First-principles data

crystal & system & functional & remark & minimum energy thermochemically required for the reaction at 0 K [eV] \\
\hline
the gas-phase dissociative ionization e⁻ + SiMe2(OMe) → SiMe(OMe) + CH3⁺ + 2 e⁻ & - & B2GP-PLYP-D3(BJ)//ωB97X-D3(BJ) & not checked against measurements & 11.95 \\
gas-phase DEA channel AlF3(C2H4) + e⁻ → AlF3⁻ + C2H4 & - & CCSD(T)//ωB97X-D3(BJ) & not checked against measurements & -0.27 \\
gas-phase electron-impact dissociative ionization e + GeCl3I → GeCl2I⁺ + Cl + 2e & - & B2GP-PLYP-D3(BJ)//ωB97X-D3(BJ) & not checked against measurements & 11.73 \\
gas-phase dissociative ionization e⁻ + WCp2H → WCp2⁺ + H + 2 e⁻ & - & r2SCAN-D4//ωB97X-D3(BJ) & not checked against measurements & 8.84 \\
gas-phase electron-impact dissociative ionization e + SiHFI2 → SiFI2⁺ + H + 2e & - & r2SCAN-D4//ωB97X-D3(BJ) & not checked against measurements & 11.18 \\
gas-phase dissociative electron attachment e⁻ + HfF4(PMe3) → HfF4⁻ + PMe3 & - & ωB97M-V//ωB97X-D3(BJ) & not checked against measurements & 0.52 \\
gas-phase dissociative electron attachment e⁻ + HfMe → Hf + CH3⁻ & - & CCSD(T)//ωB97X-D3(BJ) & not checked against measurements; an atom's spin-orbit lowering may be too small & 2.91 \\
dissociation of an isolated TiHF3 molecule into TiHF2 and F⁻ upon capture of a free electron & - & B2GP-PLYP-D3(BJ)//ωB97X-D3(BJ) & not checked against measurements & 2.58 \\
dissociative electron capture by gaseous IrH2Cl2 to give IrH2Cl⁻ and atomic chlorine & - & B2GP-PLYP-D3(BJ)//ωB97X-D3(BJ) & not checked against measurements & 0.87 \\
the gas-phase dissociative ionization e⁻ + InH2Et → InH2⁺ + C2H5 + 2 e⁻ & - & B2GP-PLYP-D3(BJ)//ωB97X-D3(BJ) & not checked against measurements & 9.12 \\
dissociative electron ionisation of an isolated Ga(O2CH)2 molecule into Ga(O2CH)⁺, neutral O2CH and 2 outgoing electrons & - & r2SCAN-D4//ωB97X-D3(BJ) & not checked against measurements & 11.50 \\
gas-phase ion-pair formation e⁻ + TeCl(NMe2) → Te(NMe2)⁺ + Cl⁻ + e⁻ & - & PBE0-D3(BJ)//ωB97X-D3(BJ) & not checked against measurements & 6.72 \\
gas-phase dissociative electron attachment e⁻ + Ta(NtBu)F → Ta(NtBu) + F⁻ & - & B2GP-PLYP-D3(BJ)//ωB97X-D3(BJ) & not checked against measurements & 2.71 \\
the gas-phase dissociative ionization e⁻ + WOS → WS⁺ + O + 2 e⁻ & - & PBE0-D3(BJ)//ωB97X-D3(BJ) & not checked against measurements; a ground state's spin is unsure & 14.33 \\
the gas-phase dissociative ionization e⁻ + PtOF → PtF⁺ + O + 2 e⁻ & - & B2GP-PLYP-D3(BJ)//ωB97X-D3(BJ) & not checked against measurements; a ground state's spin is unsure & 14.28 \\
gas-phase dissociative electron attachment e⁻ + SiH3(OiPr) → SiH2(OiPr)⁻ + H & - & ωB97M-V//ωB97X-D3(BJ) & not checked against measurements & 2.55 \\
dissociative (e,2e) reaction of gas-phase ZrFCl leading to neutral ZrF and the Cl⁺ ion & - & ωB97M-V//ωB97X-D3(BJ) & not checked against measurements; a ground state's spin is unsure & 18.10 \\
gas-phase ion-pair formation e⁻ + ZrCp(NH2) → ZrCp⁺ + NH2⁻ + e⁻ & - & PBE0-D3(BJ)//ωB97X-D3(BJ) & not checked against measurements & 9.16 \\
dissociation of an isolated HfOBr molecule into HfBr and O⁻ upon capture of a free electron & - & CCSD(T)//ωB97X-D3(BJ) & not checked against measurements & 6.12 \\
gas-phase ion-pair formation e⁻ + W(tBu)Cl5 → W(tBu)Cl4⁺ + Cl⁻ + e⁻ & - & PBE0-D3(BJ)//ωB97X-D3(BJ) & not checked against measurements; a ground state's spin is unsure & 6.23 \\
gas-phase ion-pair formation e⁻ + CoCp(PH3) → Co(PH3)⁺ + Cp⁻ + e⁻ & - & PBE0-D3(BJ)//ωB97X-D3(BJ) & not checked against measurements & 7.92 \\
dissociative electron capture by SbI to give Sb + I⁻ in the gas phase & - & ωB97M-V//ωB97X-D3(BJ) & not checked against measurements & -0.92 \\
gas-phase ion-pair formation e⁻ + SnMe2Br → SnMe2⁺ + Br⁻ + e⁻ & - & r2SCAN-D4//ωB97X-D3(BJ) & not checked against measurements & 6.90 \\
gas-phase dissociative ionization e⁻ + ZnH(NEtMe) → Zn(NEtMe) + H⁺ + 2 e⁻ & - & B2GP-PLYP-D3(BJ)//ωB97X-D3(BJ) & not checked against measurements & 16.99 \\
gas-phase ion-pair formation e⁻ + Al(NMe2) → Al⁺ + NMe2⁻ + e⁻ & - & ωB97M-V//ωB97X-D3(BJ) & not checked against measurements & 8.99 \\
dissociative electron capture by Al(AsH3) in the gas phase to form Al⁻ and AsH3 & - & CCSD(T)//ωB97X-D3(BJ) & not checked against measurements & -0.26 \\
the gas-phase dissociative electron attachment e⁻ + CF3COOH → CF3CO⁻ + OH & parent molecule: trifluoroacetic acid & r2SCAN-D4//ωB97X-D3(BJ) & not checked against measurements & 3.21 \\
gas-phase dissociative ionization e⁻ + ZnMeEt → ZnEt + CH3⁺ + 2 e⁻ & - & CCSD(T)//ωB97X-D3(BJ) & not checked against measurements & 12.97 \\
gas-phase ion-pair formation e⁻ + AlH2(NEtMe) → AlH(NEtMe)⁺ + H⁻ + e⁻ & - & B2GP-PLYP-D3(BJ)//ωB97X-D3(BJ) & not checked against measurements & 9.29 \\
dissociative electron capture by gaseous PdF4 to give PdF3⁻ and atomic fluorine & - & CCSD(T)//ωB97X-D3(BJ) & not checked against measurements; a large triples correction & -3.31 \\
dissociation of an isolated CuCl(PH3) molecule into Cu(PH3) and Cl⁻ upon capture of a free electron & - & CCSD(T)//ωB97X-D3(BJ) & not checked against measurements & 1.59 \\
dissociative electron ionisation of an isolated MgBr(NH2) molecule into MgBr⁺, neutral NH2 and 2 outgoing electrons & - & PBE0-D3(BJ)//ωB97X-D3(BJ) & not checked against measurements & 11.03 \\